Computed values

r²SCAN+rVV10 on rev-vdW-DF2 geometries gives an ordered monolayer of the carboxylic acid C13H26O2 (R-COOH → RCOO* + ½ H2, R = dodecyl) on adsorbate-free β-phase Mo2N(001) (remark: this kind of calculation missed its lab check; r2SCAN+rVV10's magnetism here may be an artefact) a packing density with the lower energy per molecule (3.69 vs. 5.54) of 5.54 molecules/nm².
optB88-vdW on rev-vdW-DF2 geometries predicts that an ordered monolayer of the thiol C18H38S (R-SH → RS* + ½ H2, R = octadecyl) on bare WC(0001), ending in W (remark: this kind of calculation missed its lab check) has a packing density with the lowest energy per molecule among 3.9, 4.55 and 5.47 of 3.90 molecules/nm².
r²SCAN+rVV10 on rev-vdW-DF2 geometries gives an ordered monolayer of the carboxylic acid C19H38O2 (R-COOH → RCOO* + ½ H2, R = octadecyl) on bare (110)-oriented copper surface (remark: this kind of calculation missed its lab check) a packing density with the lowest energy per molecule among 3.72, 4.46 and 5.58 of 4.46 molecules/nm².
r²SCAN+rVV10 on rev-vdW-DF2 geometries gives an ordered monolayer of the alcohol C8H18O (R-OH → RO* + ½ H2, R = octyl) on bare (111)-oriented platinum surface (remark: this kind of calculation missed its lab check) a packing density with the lowest energy per molecule among 3.75, 4.28 and 5 of 3.75 molecules/nm².